Q: What does r2SCAN give for W$_{3}$Ga deposited on a-Al$_{2}$O$_{3}$ (remark: a learned potential made the glass; this method failed a lab check: effective work function on HfO₂)?
A: The EWF is 3.982 eV.

Q: What does r2SCAN give for W3Os on amorphous HfO2 (remark: a learned potential made the glass; this method failed a lab check: effective work function on HfO₂)?
A: The EWF is 4.100 eV.

Q: What does r2SCAN give for crystalline Zr$_{3}$Nb deposited on a-Al$_{2}$O$_{3}$ (remark: a learned potential made the glass; this method failed its lab check)?
A: The EWF is 3.722 eV.

Task: estimate the r2SCAN result for largely disordered Sc$_{3}$Os deposited on a-ZrO$_{2}$, with 4.5 interfacial O atoms per nm² (remark: a learned potential made the glass; this method failed its lab check).
Answer: EWF 3.436 eV